At the PBEsol level, orthorhombic NiGe (Pnma) shows a largest Ni–ligand distance in the first coordination shell of 2.770 Å.
At the PBE level, Ni2Co3Si10 (#12) (ε_biax = -2.4% in the (001) plane) shows a largest Ni–ligand distance in the first coordination shell of 2.366 Å and an out-of-plane strain normal to (001) of 2.536 %.